FLuO in No. 109 / DFT-HSE06 / theoretical least direct gap 5.83 eV
CuTe3TiTl in No. 11 / DFT-HSE06 / theoretical least direct gap 0.57 eV
Cs3TaSe4 in I-43m / HSEsol / theoretical least direct gap 3.06 eV / density 4.67 g/cm³
CdS4SiSr in No. 40 / r2SCAN+rVV10 / theoretical least direct gap 3.29 eV
O6Th2Zr in No. 8 / DFT-HSE06 / theoretical least direct gap 5.44 eV / density 8.98 g/cm³
LuO2Rb in No. 166 / DFT-HSE06 / theoretical least direct gap 5.11 eV / density 7.41 g/cm³ / energy above competing phases -84 meV/atom; vs measured: density = 7.6 g/cm³
Bi2CoFeO6 in Pmn21 / r2SCAN+U / theoretical least direct gap 2.16 eV
AgCs2S4Ta in No. 70 / HSEsol / theoretical least direct gap 3.62 eV / theoretical band gap with spin-orbit coupling 3.44 eV / density 4.43 g/cm³ / energy above competing phases -15 meV/atom